DFT results

## ordered Ge0.5Sn0.5Te0.25S0.25Se0.5 [Cm]
hybrid DFT (HSE06) results
calculated band gap: 0.40 eV

## Ga2 Ni1 Se4 [I-4]
hybrid DFT (HSE06) results
remark: doubtful
calculated band gap: 0.86 eV

## Ag2 Ga1 Zn1 [Fmmm]
hybrid DFT (HSE06) results
calculated band gap: 0.00 eV

## La2AuCuGe2 [P-6m2]
DFT (r2SCAN) results
calculated band gap: 0.00 eV

## Mo1 Se3 [P21/c]
HISS results
calculated band gap: 0.00 eV

## ordered Mg0.5Zn0.5S0.25Se0.75 [P3m1], -1% uniaxial strain parallel to [11-20]
hybrid DFT (HSE06) results
calculated band gap: 2.67 eV

## Ag3 Pt1 [Pm-3m], under biaxial strain of +2% in the (111) plane, other dimensions fixed
DFT (PBEsol) results
calculated band gap: 0.00 eV

## ordered CsMgAuSe1.5S0.5 [Cm]
DFT (PBEsol) results
calculated band gap: 2.03 eV

## Cd1 S4 Sc2 [P-42m], at the lattice parameters of CdAl2S4
DFT (r2SCAN) results
calculated band gap: 2.33 eV
experimental value: unstrained Cd1 S4 Sc2 (spinel, Fd-3m): band gap 2.3 eV

## Ag1 As1 Y1 [P63/mmc]
WC results
calculated band gap: 0.00 eV

## Rb1 Se2 Ta1 [P-6m2]
hybrid DFT (HSE06) results
calculated band gap: 0.97 eV

## Ba4 C2 Cu1 Na1 O10 [I-42m], under 12 GPa
r2SCAN+D3(BJ)+SOC results
calculated band gap: 1.79 eV